a-O66.67Zr33.33, Ca at an interstitial site, ⟨…⟩ over sites by r²SCAN (remark: the same calculation in HSE06 failed its lab check; a learned potential made the glass) → (2+/+) double donor level above the valence band 3.48 eV, (+/0) donor level above the valence band 3.71 eV
amorphous MgO-doped SiO2 (22 mol% MgO) by HSE06 (remark: a learned potential made the glass) → calculated E_g including tail states 5.566 eV